First-principles data

Tl3Sr, (111) slab, thickness ≈ 8 Å, Ba substituted for the outermost Sr
functional: optB88-vdW
remark: doubtful: the k-mesh, or the interpolation on it, may be too coarse
N(E) within ~0.2 eV of E_F: 0.724 states/eV per atom

Ag2RbPS2Se2 (C2)
functional: DFT (r2SCAN)
unit cell dimension a: 10.72 Å
length of lattice vector b: 6.689 Å
c lattice constant: 7.174 Å